## vapor-phase ligand metathesis of MoH3Cl2 with SiH4 giving MoH4Cl and SiH3Cl
transition-state theory with Eckart tunneling on ωB97M-V//ωB97X-D3(BJ) results
remark: not checked against measurements; a lower saddle may exist
log10 of the ratio of reaction rate to collision rate at 100 °C in the high-pressure limit: -13.0
log10 of the ratio of reaction rate to collision rate at 200 °C in the high-pressure limit: -11.1
log10 of the ratio of reaction rate to collision rate at 300 °C in the high-pressure limit: -9.9
log10 of the ratio of reaction rate to collision rate at 400 °C in the high-pressure limit: -9.0

## the gas-phase protolysis WOF4 + (CH3)2NNH2 → WO(CH3N(CH3)NH)F3 + HF
transition-state theory with Eckart tunneling on ωB97M-V//ωB97X-D3(BJ) results
remark: this method missed its lab check on rates; overstated, as the saddle lies below the reactants
log10 of the ratio of reaction rate to collision rate at 100 °C in the high-pressure limit: -4.6
log10 of the ratio of reaction rate to collision rate at 200 °C in the high-pressure limit: -5.0
log10 of the ratio of reaction rate to collision rate at 300 °C in the high-pressure limit: -5.2
log10 of the ratio of reaction rate to collision rate at 400 °C in the high-pressure limit: -5.3

## gas-phase protolysis Cu(acac)2 + HN(CH3)2 → Cu(N(CH3)2)(acac) + Hacac, Hacac: acetylacetone (enol), acac: acetylacetonate
transition-state theory with Eckart tunneling on ωB97M-V//ωB97X-D3(BJ) results
remark: this method missed its lab check on rates
log10 of the ratio of reaction rate to collision rate at 100 °C in the high-pressure limit: -14.9
log10 of the ratio of reaction rate to collision rate at 200 °C in the high-pressure limit: -12.8
log10 of the ratio of reaction rate to collision rate at 300 °C in the high-pressure limit: -11.3
log10 of the ratio of reaction rate to collision rate at 400 °C in the high-pressure limit: -10.3

## formation of Ta(N(CH3)2)4(SiHCl2) and HN(CH3)2 from Ta(N(CH3)2)5 and SiH2Cl2 in the gas phase
transition-state theory with Eckart tunneling on ωB97M-V//ωB97X-D3(BJ) results
remark: not checked against measurements
log10 of the ratio of reaction rate to collision rate at 100 °C in the high-pressure limit: -18.5
log10 of the ratio of reaction rate to collision rate at 200 °C in the high-pressure limit: -16.1
log10 of the ratio of reaction rate to collision rate at 300 °C in the high-pressure limit: -14.5
log10 of the ratio of reaction rate to collision rate at 400 °C in the high-pressure limit: -13.3

## the gas-phase protolysis Pt(MeCp)(CH3)Cl2 + HCl → Pt(MeCp)Cl3 + CH4
transition-state theory with Eckart tunneling on ωB97M-V//ωB97X-D3(BJ) results
remark: this method missed its lab check on rates
log10 of the ratio of reaction rate to collision rate at 100 °C in the high-pressure limit: -27.2
log10 of the ratio of reaction rate to collision rate at 200 °C in the high-pressure limit: -22.4
log10 of the ratio of reaction rate to collision rate at 300 °C in the high-pressure limit: -19.3
log10 of the ratio of reaction rate to collision rate at 400 °C in the high-pressure limit: -17.0

## the gas-phase protolysis Pt(CH3)2(CO)2 + N2H4 → Pt(NH2NH)(CH3)(CO)2 + CH4
transition-state theory with Eckart tunneling on ωB97M-V//ωB97X-D3(BJ) results
remark: this method missed its lab check on rates
log10 of the ratio of reaction rate to collision rate at 100 °C in the high-pressure limit: -29.4
log10 of the ratio of reaction rate to collision rate at 200 °C in the high-pressure limit: -24.5
log10 of the ratio of reaction rate to collision rate at 300 °C in the high-pressure limit: -21.2
log10 of the ratio of reaction rate to collision rate at 400 °C in the high-pressure limit: -18.8

## gas-phase ligand exchange NbH3Cp2 + Al(CH3)3 → NbH3(CH3)Cp + Al(CH3)2Cp
transition-state theory with Eckart tunneling on ωB97M-V//ωB97X-D3(BJ) results
remark: not checked against measurements; one step's saddle wasn't found in DFT
log10 of the ratio of reaction rate to collision rate at 100 °C in the high-pressure limit: -28.0
log10 of the ratio of reaction rate to collision rate at 200 °C in the high-pressure limit: -23.1
log10 of the ratio of reaction rate to collision rate at 300 °C in the high-pressure limit: -20.1
log10 of the ratio of reaction rate to collision rate at 400 °C in the high-pressure limit: -17.9

## BBr3 + HN(CH3)2 → BBr2N(CH3)2 + HBr (gas-phase protonolysis)
transition-state theory with Eckart tunneling on ωB97M-V//ωB97X-D3(BJ) results
remark: this method missed its lab check on rates; overstated, as the saddle lies below the reactants
log10 of the ratio of reaction rate to collision rate at 100 °C in the high-pressure limit: -1.9
log10 of the ratio of reaction rate to collision rate at 200 °C in the high-pressure limit: -2.7
log10 of the ratio of reaction rate to collision rate at 300 °C in the high-pressure limit: -3.2
log10 of the ratio of reaction rate to collision rate at 400 °C in the high-pressure limit: -3.5

## the gas-phase ligand exchange Ru(CH2CHCH2)2(cod) + SiH3N(CH3)2 → Ru(CH2CHCH2)(N(CH3)2)(cod) + SiH3CH2CHCH2, cod: 1,5-cyclooctadiene
transition-state theory with Eckart tunneling on ωB97M-V//ωB97X-D3(BJ) results
remark: not checked against measurements; part of the path wasn't followed, so the barrier may be higher
log10 of the ratio of reaction rate to collision rate at 100 °C in the high-pressure limit: -32.8
log10 of the ratio of reaction rate to collision rate at 200 °C in the high-pressure limit: -27.5
log10 of the ratio of reaction rate to collision rate at 300 °C in the high-pressure limit: -24.0
log10 of the ratio of reaction rate to collision rate at 400 °C in the high-pressure limit: -21.5

## the gas-phase oxidative addition Ru(C2H5)Cp(CO) + PH3 → RuH(C2H5)(PH2)Cp(CO)
transition-state theory with Eckart tunneling on ωB97M-V//ωB97X-D3(BJ) results
remark: this method missed its lab check on rates; overstated, as the saddle lies below the reactants; may be far slower at low pressure
log10 of the ratio of reaction rate to collision rate at 100 °C in the high-pressure limit: -5.4
log10 of the ratio of reaction rate to collision rate at 200 °C in the high-pressure limit: -5.2
log10 of the ratio of reaction rate to collision rate at 300 °C in the high-pressure limit: -5.0
log10 of the ratio of reaction rate to collision rate at 400 °C in the high-pressure limit: -4.9

## gas-phase addition MoO2Br2 + SiH3N(CH3)2 → MoO(N(CH3)2)(SiH3O)Br2
transition-state theory with Eckart tunneling on ωB97M-V//ωB97X-D3(BJ) results
remark: not checked against measurements; may be far slower at low pressure
log10 of the ratio of reaction rate to collision rate at 100 °C in the high-pressure limit: -10.1
log10 of the ratio of reaction rate to collision rate at 200 °C in the high-pressure limit: -9.5
log10 of the ratio of reaction rate to collision rate at 300 °C in the high-pressure limit: -9.1
log10 of the ratio of reaction rate to collision rate at 400 °C in the high-pressure limit: -8.8